Simulation summary

[r²SCAN] orthorhombic Mg2SSe [#59], (100) face, 7.5 Å film: specific surface energy = 0.85 J/m2
[GFN1-xTB (tight binding)] TiZrS4, Hf atom occupying a Zr lattice site (HfZr) in a sheet, 1 in 6: calculated largest Eg near the Fermi energy = 0.479 eV, calculated energy separation between the highest filled and lowest empty states = 0.479 eV